Simulation summary

## O interstitial near the amorphous Al$_2$O$_3$/amorphous InGa$_3$Zn$_2$O$_8$ interface, in a-InGa$_3$Zn$_2$O$_8$, 0.8 Å from interface 1, nearest neighbours 1 O + 1 Zn (q = +1) and 1 Al + 1 Ga + 1 Zn (q = -2)
HSE06 results
remark: one site in one model; a metastable level; includes a wider rearrangement of the stack; the defect moves or rebonds away from this site; not converged with the cell's size; its depth differs with its charge; this method missed its lab check; includes rebonding
vertical defect level above the valence band edge of amorphous InGa$_3$Zn$_2$O$_8$, charge state -1 to -2: 3.49 eV
ionic relaxation energy in charge state -2 after a vertical transition from charge state -1: 2.04 eV
vertical defect level above the valence band edge of amorphous InGa$_3$Zn$_2$O$_8$, charge state -2 to -1: 0.29 eV
ionic relaxation energy in charge state -1 after a vertical transition from charge state -2: 1.16 eV
ΔQ = (Σ m$_i$ ΔR_i²)^½ between charge states -1 and -2: 10.4 amu^½ Å